Simulation summary

bare Ge(100), with buckled dimers (p(2×2)), surface Ge atom (bonded to 2 Ge, and to Mo of the adsorbate; 0.1 Å below the adsorbate-free surface's top heavy atom) beside the adsorbed product of the step MoO2Cl* → MoO2* + Cl* (earlier: MoO2Cl2 dissociates at its bond to Cl), coverage 0.78 per nm²
functional: r2SCAN on r2SCAN+rVV10 geometries
remark: the product may have lower forms
Q_Bader of Ge (ground state): -0.07 e
atoms-in-molecules (AIM) charge on Ge with the core vacancy present and its charge counted: -0.36 e